Task: estimate the r2SCAN+rVV10 result for ZrSn2PtS8 in P3m1, no. 156.
Answer: lattice constant a 3.632 Å, lattice constant c 22.94 Å, density 4.943 g/cm³, mean distance to the nearest neighbour 2.523 Å, shortest distance from S to its first shell of neighbours 2.408 Å and longest distance from S to its first shell of neighbours 2.564 Å

Q: What does sX-LDA give for Y2AsBi in P4/mmm, no. 123?
A: The calculated band gap is 0.00 eV.

Task: estimate the r2SCAN50 result for KBa2O6Br in R-3, no. 148 (in the unit cell of KBa2O6I).
Answer: calculated smallest direct gap 6.952 eV and median energy of the optical transitions 14.42 eV

Q: What does rev-vdW-DF2 give for Zr2Pt2Se7Te in P3m1, no. 156 (+2.4% [1-100]/[11-20] shear strain)?
A: The density of states within about 0.4 eV of the Fermi level is 0.290 states/eV per atom, the energy relative to the unstrained cell is 1.894 meV/atom and the shear stress is 1.069 GPa.

Task: estimate the HSE06 result for Sr2Cu2Cr2TeS5 in Pm, no. 6.
Answer: calculated band gap 1.23 eV

Task: estimate the PBEsol result for Be2STe in Pmc21.
Answer: lowest optical phonon at the zone centre (negative if imaginary) 71.37 cm⁻¹

Task: estimate the SevenNet-l3i5 (machine-learned potential) result for NpCo2Ge2 in I4/mmm, no. 139.
Answer: formation energy -0.13 eV per atom

Task: estimate the PBEsol result for double perovskite La2FeCoO6 in R-3, no. 148.
Answer: volume 11.2 Å³ per atom

Task: estimate the SCAN+rVV10 result for tetrataenite (NiFe) (+1.12% [001]/[100] shear strain).
Answer: calculated band gap 0.00 eV

Task: estimate the r2SCAN result for americium(IV) oxide in Fm-3m, no. 225 (+2.25% (001) biaxial strain, out-of-plane dimension fixed).
Answer: magnetic moment 1.67 μB per atom

Q: What does TASK give for C6H22N2O6P2 in P21/c, no. 14 (remark: doubtful)?
A: The hole mass (harmonic mean over directions) is 5.491 m_e.

Task: estimate the r2SCAN+D3(BJ) result for indium(II) sulfide in P63/mmc, no. 194.
Answer: hole mass (harmonic mean over directions) 0.352 m_e